gaseous InF3 (name: indium trifluoride) was studied in binary-encounter-Bethe (BEB) theory on G0W0 levels//ωB97X-D3(BJ) (remark: not checked against measurements), where its incident electron energy at maximum ionization cross section equals 117 eV. The reaction B(C2H5)3(g) + H* → B(C2H5)2* + C2H6(g) (exchange with a surface group; the molecule's C atom bonds to the surface group's H atom, and the rest of the molecule stays on the surface) at a surface N adatom on H-covered AlN(0001)-2×2 with N adatoms (1.00 nm² cell) was studied in transition-state theory on r2SCAN+rVV10 (remark: not checked against measurements; a higher saddle may lie on the way), where its lg k, k in s⁻¹, for barrier crossing from an intermediate at 1100 °C equals 9.5, its lg k, k in s⁻¹, for barrier crossing from an intermediate at 1350 °C equals 10.2 and its lg k, k in s⁻¹, for barrier crossing from an intermediate at 1600 °C equals 10.7. Within hybrid DFT (HSE06), gold at a substitutional site adjacent to iron in an interstitial position in Si-I (charge -1, spin 2, about Cs symmetry, nucleus: Si with 4 Si at 2.34 to 2.41 Å and 1 Fe at 2.57 Å, 2.57 Å from the atom with the most spin) (remark: the ground state is unsure; the isotropic part lacks core polarization) is found to have an isotropic ²⁹Si hyperfine parameter A_iso of -6.40 MHz and an axial spin-dipolar term b of the ²⁹Si A-tensor (A∥ = a_iso + 2b) of 0.50 MHz. Within ωB97M-V/SMD//B3LYP-D4, the aqueous cleavage of the Si-O bond of SiF3-OZr(OH)3 (a cluster model of a silicate of Zr) by OH⁻ (3 further explicit waters, etchant at 1 mol/L, associative path) (remark: this method missed its lab check; includes the metal's uptake of water; the metal may hold too few waters; forms with a further bridge, which can be much lower, were left out) is found to have an electronic energy ΔE of the third reaction intermediate (adduct) measured from the separated reactants of -179.5 kJ/mol, an electronic energy change from the isolated reactants to the fourth TS (cleavage of the silicon–oxygen bond) of -146.7 kJ/mol and an electronic energy of the post-reaction complex with respect to the separated reactants of -177.9 kJ/mol.